{"compound": "tetragonal Hf4RhCu", "space_group": "P4/mmm, No. 123", "method": "PET-OMAD-S (machine-learned potential)", "lowest q = 0 optical phonon frequency ν_opt (minus sign if imaginary) [cm^-1]": 57.13}